DFT results

NiAs2S4 [C2/m, No. 12] / r2SCAN+rVV10 / theoretical Eg^dir 1.46 eV
BiGaO2(CO3) [P212121, No. 19] / r2SCAN+rVV10 / theoretical Eg^dir 4.17 eV